We ran r²SCAN on SrSO₃ (P2₁/m, no. 11) (at 600 K) and found that its phonon frequency below which 50% of the heat is carried is 70 1/cm and its phonon frequency below which 90% of the heat is carried is 196 1/cm.
When InAl7N8 (Cm) (at 600 K) is calculated with r²SCAN, the phonon frequency below which 50% of the heat is carried is 103 1/cm and the phonon frequency below which 90% of the heat is carried is 362 1/cm.
We ran r²SCAN on Pt₇Cu (Fm-3m, no. 225) (at 600 K) and found that its phonon frequency below which 50% of the heat is carried is 65 1/cm and its phonon frequency below which 90% of the heat is carried is 141 1/cm.
We ran r²SCAN on Sr₃ScRhO₆ (R-3c, no. 167) (at 300 K) and found that its phonon frequency below which 50% of the heat is carried is 86 1/cm and its phonon frequency below which 90% of the heat is carried is 248 1/cm.
When MgCoSnO₄ (Imma, no. 74) (at 600 K) is calculated with r2SCAN+U, the phonon frequency below which 50% of the heat is carried is 64 1/cm and the phonon frequency below which 90% of the heat is carried is 162 1/cm.
When olivine-type Mg₂GeSe₄ (at 600 K) is calculated with r²SCAN, the phonon frequency below which 50% of the heat is carried is 42 1/cm and the phonon frequency below which 90% of the heat is carried is 88 1/cm.
When SrCu3O4 (Cmmm) (at 300 K) is calculated with r²SCAN, the phonon frequency below which 50% of the heat is carried is 72 1/cm and the phonon frequency below which 90% of the heat is carried is 247 1/cm.
We ran r²SCAN on type-IV clathrate Si (P6/mmm) (at 300 K) and found that its phonon frequency below which 50% of the heat is carried is 68 1/cm and its phonon frequency below which 90% of the heat is carried is 133 1/cm.